First-principles data

wurtzite Al₀.₆₇Sc₀.₃₃N containing 16.7 at.% yttrium relative to total cations, zero stress, one Al₂₄Sc₁₆Y₈N₄₈ special quasirandom structure (SQS), single-domain by LDA (remark: not checked against measurements) => C11 258 GPa, C12 161 GPa, C13 136 GPa, C33 151 GPa, C44 99 GPa
wurtzite Al₀.₇₅Sc₀.₂₅N containing 2.08 at.% yttrium relative to total cations, zero stress, one Al₃₅Sc₁₂YN₄₈ special quasirandom structure (SQS), single-domain by r2SCAN+rVV10 (remark: not checked against measurements) => C11 323 GPa, C12 147 GPa, C13 129 GPa, C33 246 GPa, C44 102 GPa
wurtzite AlN containing 8.33 at.% lanthanum relative to total cations, (0001) film, εxx = εyy = +1%, single SQS cell (Al₄₄La₄N₄₈), single ferroelectric domain by r2SCAN+rVV10 (remark: not checked against measurements) => C11 323 GPa, C12 124 GPa, C13 106 GPa, C33 316 GPa, C44 101 GPa
wurtzite AlN with Sc on 33.3% of the cation sites, (0001) film at -1% biaxial strain, one quasi-random Al32Sc16N48 cell, single domain by LDA (remark: not checked against measurements) => C11 318 GPa, C12 164 GPa, C13 143 GPa, C33 215 GPa, C44 94 GPa
polar orthorhombic (Pca21) HfO2 with Er on 6.25% of the cation sites and compensating vacancies on 1.56% of the O sites, stress-free, one quasi-random Hf30Er2O63 cell, single domain, axis 1 the long one and 3 along the polarization as counted from fluorite by r²SCAN (remark: not checked against measurements) => C11 368 GPa, C22 397 GPa, C33 396 GPa, C23 130 GPa, C13 111 GPa, C12 144 GPa
wurtzite Al₀.₇₅Sc₀.₂₅N containing 8.33 at.% yttrium relative to total cations, (0001) film, εxx = εyy = -2%, single SQS cell (Al₃₂Sc₁₂Y₄N₄₈), single ferroelectric domain by r²SCAN (remark: not checked against measurements) => C11 308 GPa, C12 162 GPa, C13 129 GPa, C33 263 GPa, C44 81 GPa
Pca2₁ ZrO₂ with La on 6.25% and Nb on 6.25% of the cation sites, no applied stress, random alloy modelled by one Zr₂₈La₂Nb₂O₆₄ SQS, single-domain, axis convention: 1 the longest axis, 3 parallel to P on the fluorite-referenced branch by r2SCAN+rVV10 (remark: not checked against measurements) => C11 333 GPa, C22 369 GPa, C33 348 GPa, C23 124 GPa, C13 100 GPa, C12 133 GPa
wurtzite GaN with 4.17% Li and 8.33% Zr on the cation sublattice, zero stress, one Ga₄₂Zr₄Li₂N₄₈ special quasirandom structure (SQS), single-domain by GGA-PBEsol (remark: not checked against measurements) => C11 299 GPa, C12 123 GPa, C13 100 GPa, C33 311 GPa, C44 79 GPa
wurtzite AlN with 16.7% B and 16.7% Y on the cation sublattice, zero stress, one Al₃₂B₈Y₈N₄₈ special quasirandom structure (SQS), single-domain by LDA (remark: not checked against measurements) => C11 245 GPa, C12 109 GPa, C13 116 GPa, C33 284 GPa, C44 92 GPa
polar Pca2₁ phase of ZrO₂ with 12.5 cat.% Y and compensating vacancies on 3.12% of O sites, coherently strained (111) film, +2% biaxial, disorder represented by one Zr₂₈Y₄O₆₂ quasirandom cell, single ferroelectric domain, 1-axis long, 3-axis parallel to the fluorite-referenced polarization by r²SCAN (remark: not checked against measurements; the polar phase is strongly distorted; a more distorted form of the stress-free polar phase is lower) => C11 247 GPa, C22 333 GPa, C33 350 GPa, C23 107 GPa, C13 67 GPa, C12 87 GPa
polar orthorhombic (Pca21) ZrO2 with La on 6.25% of the cation sites, Si on 3.12% of the cation sites and compensating vacancies on 1.56% of the O sites, stress-free, one quasi-random Zr29La2SiO63 cell, single domain, axis 1 the long one and 3 along the polarization as counted from fluorite by r2SCAN+rVV10 (remark: not checked against measurements) => C11 320 GPa, C22 353 GPa, C33 359 GPa, C23 122 GPa, C13 112 GPa, C12 124 GPa
wurtzite GaN with 8.33% Sr and 8.33% Ge on the cation sublattice, zero stress, one Ga₄₀Sr₄Ge₄N₄₈ special quasirandom structure (SQS), single-domain by r2SCAN+rVV10 (remark: not checked against measurements) => C11 301 GPa, C12 123 GPa, C13 100 GPa, C33 325 GPa, C44 79 GPa
polar orthorhombic (Pca21) HfO2 with Gd on 6.25% of the cation sites, Ce on 3.12% of the cation sites and compensating vacancies on 1.56% of the O sites, stress-free, one quasi-random Hf29Gd2CeO63 cell, single domain, axis 1 the long one and 3 along the polarization as counted from fluorite by r2SCAN+rVV10 (remark: not checked against measurements) => C11 378 GPa, C22 390 GPa, C33 387 GPa, C23 130 GPa, C13 121 GPa, C12 150 GPa
o-HfO₂ (Pca2₁, polar) with 4.69% of O sites vacant and uncompensated, fully relaxed (zero stress), Hf₃₂O₆₁ supercell, single ferroelectric domain, Voigt axes 1 ∥ long lattice vector and 3 ∥ P counted from fluorite by HSE (remark: not checked against measurements) => C11 377 GPa, C22 400 GPa, C33 373 GPa, C23 123 GPa, C13 105 GPa, C12 143 GPa
Pca2₁ ZrO₂ with Ge on 3.12% and Ti on 3.12% of the cation sites, no applied stress, random alloy modelled by one Zr₃₀GeTiO₆₄ SQS, single-domain, axis convention: 1 the longest axis, 3 parallel to P on the fluorite-referenced branch by LDA (remark: not checked against measurements) => C11 358 GPa, C22 379 GPa, C33 372 GPa, C23 127 GPa, C13 112 GPa, C12 141 GPa
wurtzite AlN with 8.33% Zn and 8.33% Ge on the cation sublattice, zero stress, one Al₄₀Zn₄Ge₄N₄₈ special quasirandom structure (SQS), single-domain by r²SCAN (remark: not checked against measurements) => C11 388 GPa, C12 134 GPa, C13 102 GPa, C33 376 GPa, C44 113 GPa
wurtzite GaN with 12.5% Zn and 12.5% Si on the cation sublattice, zero stress, one Ga₃₆Zn₆Si₆N₄₈ special quasirandom structure (SQS), single-domain by r2SCAN+rVV10 (remark: not checked against measurements) => C11 356 GPa, C12 135 GPa, C13 101 GPa, C33 393 GPa, C44 94 GPa
wurtzite AlN with Mg on 12.5% of the cation sites and Zr on 12.5% of the cation sites, with the dopants filling adjacent basal planes in turn, stress-free, Al36Mg6Zr6N48 cell, single domain by LDA (remark: not checked against measurements) => C11 326 GPa, C12 126 GPa, C13 118 GPa, C33 305 GPa, C44 70 GPa
wurtzite GaN with Li on 8.33% of the cation sites and Nb on 8.33% of the cation sites, stress-free, one quasi-random Ga40Li4Nb4N48 cell, single domain by LDA (remark: not checked against measurements) => C11 305 GPa, C12 131 GPa, C13 96 GPa, C33 290 GPa, C44 79 GPa
wurtzite AlN with 8.33% Mg and 8.33% Zr on the cation sublattice, (0001) film, εxx = εyy = +2%, single SQS cell (Al₄₀Mg₄Zr₄N₄₈), single ferroelectric domain by GGA-PBEsol (remark: not checked against measurements) => C11 304 GPa, C12 117 GPa, C13 113 GPa, C33 220 GPa, C44 108 GPa
wurtzite Al₀.₇₅Sc₀.₂₅N containing 16.7 at.% gallium relative to total cations, (0001) film, εxx = εyy = 0%, single SQS cell (Al₂₈Sc₁₂Ga₈N₄₈), single ferroelectric domain by r2SCAN+rVV10 (remark: not checked against measurements) => C11 325 GPa, C12 147 GPa, C13 127 GPa, C33 260 GPa, C44 100 GPa
wurtzite GaN containing 8.33 at.% scandium relative to total cations, (0001) film, εxx = εyy = -2%, single SQS cell (Ga₄₄Sc₄N₄₈), single ferroelectric domain by r2SCAN+rVV10 (remark: not checked against measurements) => C11 368 GPa, C12 165 GPa, C13 118 GPa, C33 400 GPa, C44 84 GPa
wurtzite AlN doped with Ca on 12.5% of cation sites and charge-compensated by vacancies on 4.17% of the N sites, zero stress, one Al₄₂Ca₆N₄₆ special quasirandom structure (SQS), single-domain by r2SCAN+rVV10 (remark: not checked against measurements) => C11 297 GPa, C12 121 GPa, C13 103 GPa, C33 281 GPa, C44 97 GPa
wurtzite GaN with Mg on 12.5% of the cation sites and Hf on 12.5% of the cation sites, stress-free, one quasi-random Ga36Mg6Hf6N48 cell, single domain by HSE (remark: not checked against measurements) => C11 308 GPa, C12 132 GPa, C13 109 GPa, C33 273 GPa, C44 86 GPa